LAK on r2SCAN geometries gives a Ga atom (bonded to 5 O; to 4 O without the defect; 2.96 Å from the defect) at interstitial H (charge -1; as a hydroxyl; nearest metals Zn at 2.7 Å, In at 2.7 Å, Ga at 3.0 Å, Ga at 3.1 Å and In at 3.2 Å) in underdense amorphous InGaZnO4 of density 5.24 g/cm³ (remark: such values missed their lab check; a learned potential made the glass; metals trap two of the electrons, and in HSE06 such forms are almost never as stable as charge +1; includes a lasting rearrangement of the glass; the sign means little, as η is near 1) a ⁷¹Ga C_Q of 16.1 MHz.